r2SCAN predicts that monoclinic Ru2Ni2SiGe3 (space group No. 6) (remark: doubtful) has a density of electronic states g(E) within roughly 0.2 eV on either side of the Fermi level of 0.168 states/eV per atom.
PBE gives orthorhombic CoPt2NiAl4 (space group No. 38) (+4.5% biaxial strain parallel to (001), zero out-of-plane strain) a density of electronic states g(E) within roughly 0.2 eV on either side of the Fermi level of 0.550 states/eV per atom.
PBEsol gives δ-NbNi3 a density of electronic states g(E) within roughly 0.2 eV on either side of the Fermi level of 0.649 states/eV per atom.
LDA predicts that tetragonal CdGeBi2 (space group No. 115) has a density of electronic states g(E) within roughly 0.2 eV on either side of the Fermi level of 0.523 states/eV per atom.
LDA gives hexagonal HfZr (space group No. 187) a density of electronic states g(E) within roughly 0.2 eV on either side of the Fermi level of 0.907 states/eV per atom and an avg. Fermi velocity vF of 3.035 10⁵ m/s.
optB88-vdW gives B2 AlIr (remark: doubtful: the average over energy may be far from the value at the Fermi level itself, and can even change the other way) a density of electronic states g(E) within roughly 0.2 eV on either side of the Fermi level of 0.379 states/eV per atom.
PBE predicts that W5Mo2 (space group Fmmm) has a density of electronic states g(E) within roughly 0.2 eV on either side of the Fermi level of 0.495 states/eV per atom, a GH of 138.5 GPa and a VRH Young's modulus of 358.6 GPa.
PBE+D4 predicts that B32 sodium thallide ((110) biaxial strain, ε = +3%) has a density of electronic states g(E) within roughly 0.2 eV on either side of the Fermi level of 0.424 states/eV per atom, an avg. Fermi velocity vF of 6.555 10⁵ m/s, an energy relative to the unstrained structure of 5.635 meV per atom and an average of the two in-plane principal stresses (tension taken as positive) of 0.979 GPa.
PBEsol predicts that hexagonal TiMoN2 (space group No. 194) ((0001) biaxial strain, ε = +1%) has a density of electronic states g(E) within roughly 0.2 eV on either side of the Fermi level of 0.606 states/eV per atom, an energy relative to the unstrained structure of 3.863 meV per atom and an average of the two in-plane principal stresses (tension taken as positive) of 6.556 GPa.
PW91 predicts that rhombohedral NbTaC2 (space group No. 166) has a density of electronic states g(E) within roughly 0.2 eV on either side of the Fermi level of 0.343 states/eV per atom and an avg. Fermi velocity vF of 7.275 10⁵ m/s.
PBE predicts that CoNiGe2 (space group Pmc21) has a density of electronic states g(E) within roughly 0.2 eV on either side of the Fermi level of 0.328 states/eV per atom.
LDA predicts that MnRhAg2 (space group Fm-3m) (at 3 GPa) has a density of electronic states g(E) within roughly 0.2 eV on either side of the Fermi level of 0.463 states/eV per atom, an avg. Fermi velocity vF of 4.321 10⁵ m/s, a spin polarisation of the electronic states near the Fermi level of -30.32 % and a maximum local spin moment of 3.830 μB.
PBE predicts that monoclinic Ga3AlAs2Bi2 (space group No. 6) ((001) biaxial strain, ε = -1%) has a density of electronic states g(E) within roughly 0.2 eV on either side of the Fermi level of 0.095 states/eV per atom, an energy relative to the unstrained structure of 1.906 meV per atom and an average of the two in-plane principal stresses (tension taken as positive) of -1.035 GPa.
WC predicts that monoclinic Co2PdNi (space group No. 11) has a density of electronic states g(E) within roughly 0.2 eV on either side of the Fermi level of 1.103 states/eV per atom, a spin polarisation of the electronic states near the Fermi level of -71.97 % and a maximum local spin moment of 1.806 μB.
PBE predicts that TiWO5 (space group Amm2) (+2.25% shear strain between [100] and [010]) has a density of electronic states g(E) within roughly 0.2 eV on either side of the Fermi level of 0.088 states/eV per atom.
r2SCAN+rVV10 gives trigonal Cd2FeClBr5 (space group No. 156) ((0001) biaxial strain, ε = -2.25%) a density of electronic states g(E) within roughly 0.2 eV on either side of the Fermi level of 0.329 states/eV per atom, a spin polarisation of the electronic states near the Fermi level of -100 % and a maximum local spin moment of 3.605 μB.